{"compound": "platinum thermal ALD on the Pt(111) surface by alternating PtF6 and Si2H6 pulses", "system": "doses: 10 Pa for 2 s then 100 Pa for 10 s, with 5 s purges", "method": "a mean-field microkinetic model on r²SCAN+rVV10//rev-vdW-DF2 (worse than guessing on published processes)", "remark": "this model missed its lab check; some by-products' volatility is assumed; saturation is unsure, as dense layers rebuild the surface", "maximum ALD window temperature in a 50–400 °C scan [°C]": 400}